r2SCAN with HSE06's shift predicts that amorphous Ge37Te55Se8 (remark: a learned potential made the glass; this method failed a lab check: Tauc gap, between like materials) has a computed Tauc band gap of 0.374 eV. r2SCAN with HSE06's shift gives amorphous Si90Zr10 oxide (remark: a learned potential made the glass) a computed Tauc band gap of 5.880 eV and an index of refraction at 633 nm of 1.516.